tetragonal Ba2Ca6ZnAg3 intermetallic (space group I4mm) / PBEsol / formation energy -0.16 eV per atom
monoclinic Ni2BiPTe2 (space group Pm) / HSE06 (remark: doubtful: it includes the strain energy of another functional's geometry) / energy of mixing from NiPTe and NiBiTe in the P3m1 structure 7.279 meV/atom
tetragonal Rh2CuSn intermetallic (space group P4/mmm) / PET-OMat-S (machine-learned potential) / elastic constant C44 98.16 GPa / Poisson's ratio (Hill average) 0.369 / longitudinal speed of sound in a polycrystal 4.685 km/s / transverse speed of sound in a polycrystal 2.137 km/s / elastic Debye temperature 290.4 K
In6PSb5 (space group P3m1) / PBEsol / shear modulus (Hill average) 20.70 GPa / Young's modulus (Hill average) 53.78 GPa / elastic constant C11 73.88 GPa / elastic constant C12 33.76 GPa / elastic constant C13 24.28 GPa / elastic constant C33 89.46 GPa
tetragonal potassium barium bismuth antimonide K2Ba2BiSb (space group P-4m2), 1/1 SL / r²SCAN / formation energy -0.93 eV per atom
orthorhombic nickel silicide NiSi2 (space group Pnnm) / RPA@r2SCAN / formation energy -0.11 eV per atom [expt.: NiSi2 (Fm-3m): formation enthalpy = -86.5 kJ/mol (298 K)]
ZrAlC2 (space group P4/mmm) / LDA / elastic constant C13 120.8 GPa / elastic constant C33 353.9 GPa / elastic constant C44 94.96 GPa / Poisson's ratio (Hill average) 0.268 / longitudinal speed of sound in a polycrystal 8.268 km/s / transverse speed of sound in a polycrystal 4.653 km/s
rhombohedral scandium indium gallium nitride Sc3In3GaN7 (space group R3m), +1% equibiaxial strain in (0001), other strain components zero / r²SCAN (remark: without LO-TO splitting) / highest zone-center phonon frequency 641 cm⁻¹
Ba2TlTaO6 (space group Fm-3m) / r2SCAN+D3(BJ)-ATM / formation energy -2.72 eV per atom
tetragonal ZnLaPt intermetallic (space group P4/nmm) / HSE06 / density of states within about 0.2 eV of the Fermi level 0.521 states/eV per atom
half-Heusler TiPtGe / GW (G₀W₀@PBE) / calculated smallest direct gap 2.208 eV
scheelite-type CaMoO4 (space group I41/a), -1.5% uniaxial strain along [110] / PBEsol / energy relative to the unstrained cell 0.919 meV/atom / uniaxial stress, positive in tension -1.538 GPa